First-principles data

r2SCAN+rVV10 gives the reaction Ti* + GeCl4(g) → [1 Ge in Ti's place]* + TiCl4(g) at a top Ti atom (originally bonded to 5 O) on clean rutile TiO₂(110) surface (1.15 nm² surface cell) (remark: not checked against measurements; sensitive to the slab's thickness) a conversion energy ΔE_conv of 0.94 eV.
r2SCAN gives an O atom (bonded to 4 Zn; 3.66 Å from the defect) at interstitial H (charge +1; as a hydroxyl; nearest metals Zn at 2.4 Å, Zn at 2.4 Å, Zn at 2.6 Å, In at 2.6 Å and In at 2.9 Å) in indium zinc oxide (amorphous, 1 In per 3 Zn) (remark: such values missed their lab check; a learned potential made the glass) a ¹⁷O C_Q of -2.13 MHz and an asymmetry parameter η of the electric field gradient tensor of 0.80.
HSE06 on r2SCAN geometries gives a Ga atom (bonded to 4 O; to 5 O without the defect; 2.22 Å from the defect) at an O vacancy (charge 0; the missing O was bonded to 1 In and 2 Ga; nearest metals Ga at 1.4 Å, In at 1.9 Å, Ga at 2.2 Å, In at 3.6 Å and Ga at 3.7 Å) in indium gallium oxide (amorphous, 1 In per 1 Ga) (remark: such values missed their lab check; a learned potential made the glass) a gallium-71 quadrupolar coupling C_Q of -10.4 MHz.
HSE06 gives a Ga atom (bonded to 5 O at 1.85 to 2.29 Å; bonded to the added O; 1.4 Å into the amorphous InGa3Zn2O8 from the interface) at interstitial O (charge -2; 0.8 Å into the amorphous InGa3Zn2O8 from the interface) in a stack of amorphous Al₂O₃ on an amorphous InGa₃Zn₂O₈ substrate (remark: one small model of the interface; includes a wider rearrangement of the stack; atoms move off their sites) a ground-state Ga partial charge from intrinsic atomic orbitals of 1.08 e.